[PBE] ZrNiSn (space group P6̄2m, no. 189): formation enthalpy = -0.5 eV/atom
[PBE+D3(BJ)] Ti₂P₂As₃I₃ (space group Cm, no. 8), +1.5% [010] uniaxial strain: mean density of states in a window of roughly ±0.2 eV centred on EF = 0.449 states/eV per atom, E_strain = 1.030 meV per atom, applied uniaxial stress (σ > 0 for tension) = 0.835 GPa